r2SCAN on r2SCAN+rVV10 geometries run on bare W(110), C atom (bonded to H, 2 C and Ru; C-C 1.44 to 1.51 Å, C-Ru 2.15 Å; one of 2 alike) of intact adsorbed (benzene)(1,3-cyclohexadiene)ruthenium, coverage 0.88 per nm² (remark: partly dissociated, with a bond stretched by over 18%) finished: atoms-in-molecules (AIM) charge on C in the ground state = -0.14 e, Bader charge on C in the core-hole state, including the charge of the hole = -1.13 e, ΔN_Bader of the adsorbate (core-hole state minus ground state, overestimates charge transfer) = 0.91, spread of the C 1s initial-state shifts across like atoms (highest minus lowest) = 0.20 eV
r2SCAN on r2SCAN+rVV10 geometries run on α-Al₂O₃(0001) chlorinated to 5.1 terminal Cl and 5.1 bridging OH per nm², C atom (in C4H12NSi; bonded to 2 H, N and C; one of 2 alike) of the adsorbed product of the step O-H* + SiH2(NEt2)2 → O-SiH2(NEt2)* + HNEt2, coverage 0.73 per nm² (remark: the product may have lower forms) finished: atoms-in-molecules (AIM) charge on C in the ground state = 0.30 e, Bader charge on C in the core-hole state, including the charge of the hole = -0.78 e, ΔN_Bader of the adsorbate (core-hole state minus ground state, overestimates charge transfer) = 0.16, spread of the C 1s initial-state shifts across like atoms (highest minus lowest) = 0.07 eV
r2SCAN on r2SCAN+rVV10 geometries run on hydroxylated monoclinic ZrO2(001), with 7.5 bridging OH per nm², C atom (in C4H13HfN2O; bonded to 3 H and N; one of 4 alike) of the adsorbed product of the step O-Hf(NMe2)3* + H2O → O-Hf(NMe2)2(OH)* + HNMe2 (earlier: Hf(NMe2)4 binds at O-H and loses NMe2 as HNMe2), coverage 0.93 per nm² (remark: the product may have lower forms) finished: atoms-in-molecules (AIM) charge on C in the ground state = 0.34 e, Bader charge on C in the core-hole state, including the charge of the hole = -0.75 e, ΔN_Bader of the adsorbate (core-hole state minus ground state, overestimates charge transfer) = 0.14, spread of the C 1s initial-state shifts across like atoms (highest minus lowest) = 0.29 eV
r2SCAN on r2SCAN+rVV10 geometries run on bare β-Si₃N₄ (0001) surface, C atom (bonded to 4 F) of intact adsorbed CF4, coverage 0.67 per nm² (remark: the surface is metastable, as it has a lower form; at best metastable, as a reacted form is lower) finished: atoms-in-molecules (AIM) charge on C in the ground state = 2.61 e
r2SCAN on r2SCAN+rVV10 geometries run on bare bixbyite In2O3(111), C atom (bonded to 3 F and C; one of 2 alike) of intact adsorbed hexafluoroacetylacetone (enol), coverage 0.56 per nm² finished: atoms-in-molecules (AIM) charge on C in the ground state = 1.89 e, Bader charge on C in the core-hole state, including the charge of the hole = 0.91 e, ΔN_Bader of the adsorbate (core-hole state minus ground state, overestimates charge transfer) = 0.21, spread of the C 1s initial-state shifts across like atoms (highest minus lowest) = 0.30 eV
r2SCAN on r2SCAN+rVV10 geometries run on (0001) face of ruthenium with 25% of its hcp hollows filled by oxygen in a 2×2 superstructure, C atom (bonded to 3 H and C) of intact adsorbed BuPO3H2, coverage 0.57 per nm² finished: atoms-in-molecules (AIM) charge on C in the ground state = 0.07 e, Bader charge on C in the core-hole state, including the charge of the hole = -1.11 e, ΔN_Bader of the adsorbate (core-hole state minus ground state, overestimates charge transfer) = 0.18
r2SCAN on r2SCAN+rVV10 geometries run on dried amorphous SiO2, with strained, exposed Si and 1.4 free OH per nm², C atom (bonded to H, 2 C and Ru; one of 9 alike) of intact adsorbed (benzene)(1,3-cyclohexadiene)ruthenium, coverage 0.69 per nm² (remark: one small patch, and a learned potential made the glass; the surface is metastable, as it has a lower form) finished: atoms-in-molecules (AIM) charge on C in the ground state = -0.09 e, Bader charge on C in the core-hole state, including the charge of the hole = -1.23 e, ΔN_Bader of the adsorbate (core-hole state minus ground state, overestimates charge transfer) = 0.10, spread of the C 1s initial-state shifts across like atoms (highest minus lowest) = 1.08 eV
r2SCAN on r2SCAN+rVV10 geometries run on hydroxylated h-La₂O₃(0001) with 10.0 OH nm⁻², C atom (in CHO2; bonded to H and 2 O) of reacted HCOOH (split into CHO2 (on La) and H (on O)), coverage 0.83 per nm² (remark: one of several forms of this termination; the surface is metastable, as it has a lower form; other products may be lower; a little less sure, as it converged slowly) finished: Bader charge on C in the core-hole state, including the charge of the hole = 0.50 e, ΔN_Bader of the adsorbate (core-hole state minus ground state, overestimates charge transfer) = 0.16